{"compound": "(101) surface of α-cristobalite SiO2 bearing 2.4 trimethylsiloxy and 2.4 OH groups per square nanometer", "system": "C atom (in C2H4O; bonded to 3 H and C) of reacted MeCHO (turned into C3H7O (with CH3 from the slab, on Si)), surface coverage 0.61 nm⁻²", "method": "PBEsol ΔSCF on r2SCAN+rVV10 geometries", "remark": "not checked against measurements; one of several forms of this termination; other products may be lower", "core-level C 1s binding-energy shift (relative to C bonded to 3 H and C in gaseous MeCHO) [eV]": -1.57}